compound, symmetry, case, method, surface energy [J/m²]
CaPd5, P6/mmm, (30-31) surface, r²SCAN, 1.4